First-principles data

We ran PET-OMat-S (machine-learned potential) on Sc3Al2N5 in Immm and found that its G_H is 151.7 GPa, its Hill Young's modulus E_H is 365.3 GPa, its highest Γ-point phonon frequency of the simulation cell is 719.5 cm^-1, its Poisson's ratio (Hill) is 0.204, its speed of sound (longitudinal, polycrystalline) is 9.956 km s⁻¹ and its v_t (polycrystal) is 6.069 km s⁻¹.

We ran SevenNet-0 (machine-learned potential) on BaCoMnGe₂ in Fdd2, No. 43 and found that its G_H is 15.44 GPa and its Hill Young's modulus E_H is 42.38 GPa.

We ran LDA on GeSb₂SeTe₃ in R3m, No. 160 and found that its G_H is 27.40 GPa, its Hill Young's modulus E_H is 67.80 GPa, its stiffness matrix element C11 is 94.04 GPa, its stiffness matrix element C12 is 24.11 GPa and its stiffness matrix element C13 is 28.47 GPa.

We ran PET-OMat-S (machine-learned potential) on Zr₄CN₃ in C2/m, No. 12 and found that its G_H is 142.0 GPa, its Hill Young's modulus E_H is 353.9 GPa, its Poisson's ratio (Hill) is 0.246, its speed of sound (longitudinal, polycrystalline) is 7.748 km s⁻¹, its v_t (polycrystal) is 4.495 km s⁻¹ and its elastic Debye temperature θ_D is 642.1 K.